La substituting for Sr (14-fold site) in Sr5Al6 [P-6m2] (1 in 20) was studied in r2SCAN, where its near-Fermi-level density of states (DOS, window half-width ≈ 0.4 eV) equals 0.537 states/eV per atom.
Within rev-vdW-DF2, Si_{Ir} in arsenopyrite-type iridium pernitride (site fraction 1/12) (remark: doubtful: it includes the strain energy of another functional's geometry) is found to have a ΔE_sub of -1.39 eV.
Within r²SCAN+SOC, Zr2Ti4NbN7 [R-3m] is found to have a formation energy of -1.79 eV atom⁻¹.
Within HSE06, K2HgSnTe4 [I-42m] is found to have a mean atomic volume of 35.4 Å^3/atom.